DFT results

Calculations on a defect pair of an Al-on-In substitution and a N-on-O substitution (Al_In–N_O) in bixbyite In₂O₃ (charge +2, spin 1/2, on the In site with 6 O at a mean 2.19 Å, about C1 symmetry, nucleus: In with 6 O at 2.13 to 2.36 Å, 3.34 Å from the atom with the most spin) with r2SCAN on HSE06 geometries yield a ¹¹⁵In nuclear quadrupole coupling constant of 186 MHz and a site spin magnetisation (Voronoi-cell integration) of 0.011 electrons. Calculations on a defect pair of a N-on-O substitution and a vacancy on the In sublattice (N_O–V_In) in GaInO₄Zn in P2/m, #10 (Ga and Zn ordered in rows, charge +1, spin 1/2, on the In site with 6 O at a mean 2.19 Å and the O site with 1 Ga and 3 In at a mean 2.15 Å, about C1 symmetry, nucleus: In with 6 O at 2.13 to 2.42 Å, 2.84 Å from the atom with the most spin) with DD-PBE0 on HSE06 geometries yield a ¹¹⁵In nuclear quadrupole coupling constant of 204 MHz and a site spin magnetisation (Voronoi-cell integration) of 0.002 electrons. Calculations on a defect pair of an In-on-Hf substitution and Cu at an interstitial site (In_Hf–Cuᵢ) in monoclinic HfO₂ (charge +1, spin 1/2, about C1 symmetry, nucleus: In with 7 O at 2.11 to 2.38 Å and 1 Cu at 2.51 Å, part of the defect, 2.51 Å from the atom with the most spin) with DD-PBE0 on HSE06 geometries yield a ¹¹⁵In nuclear quadrupole coupling constant of -110 MHz and a site spin magnetisation (Voronoi-cell integration) of -0.003 electrons.